Compound & Space group & Functional & ρ$_{calc}$ [g/cm3] & Energy above the lowest-energy combination of other phases [meV/atom] \\
\hline
PbS5 & P21/m & optB86b-vdW & 4.10 & 56 \\
BaCrP$_{2}$O$_{7}$ & P$\bar{1}$ & r2SCAN+U & 4.12 & 37 \\